Computed values

formula  method  log10 of the specific contact resistivity in Ω·cm²
B-on-Si defect in atomic layer 3 (site 1, next to 4 Si atoms) of the Si/amorphous Hf0.50Si0.50 junction, sample 3  a tunnelling model on r2SCAN (VASP, relaxed, spin orbit: False)  -9.04